Computed values

Task: estimate the DFT (PBEsol) result for FeB-type manganese monoboride(001) in Pnma (6.1 Å film).
Answer: surface energy per unit area 3.70 J/m²

Task: estimate the rigid-ion Morse (force field) result for rock-salt nickel(II) oxide(001) (4.2 Å film) (remark: not the ground state).
Answer: surface energy per unit area 1.10 J/m²

Task: estimate the vdW-DF result for the (001) surface of α-cristobalite GeO2 in P41212 (12.6 Å film) (remark: doubtful: it includes the strain energy of another functional's geometry).
Answer: surface energy per unit area 1.36 J/m²

Q: What does SCAN give for cubic magnesium germanide(111) (7.3 Å film) (remark: doubtful: it includes the strain energy of another functional's geometry)?
A: The surface energy per unit area is 0.67 J/m².